[HSE06] Hf-Ag compound HfAg2 (space group P4/nmm), pressure: 7.5 GPa: electronic density of states near the Fermi level (within about 0.2 eV) = 0.212 states/eV per atom
[PBEsol] Y-Co-Al compound YCoAl5 (space group P4/mmm), +1% uniaxial strain parallel to [100]: electronic density of states near the Fermi level (within about 0.2 eV) = 0.275 states/eV per atom, E_strain = 1.030 meV/atom, uniaxial stress (+ tensile, − compressive) = 1.931 GPa
[PBEsol+D3(BJ)] GaGeAs (space group R-3m), lattice fixed to that of GaGeSb: electronic density of states near the Fermi level (within about 0.2 eV) = 0.049 states/eV per atom
[r2SCAN] Zr2Sb2S (space group I4/mmm): electronic density of states near the Fermi level (within about 0.2 eV) = 0.232 states/eV per atom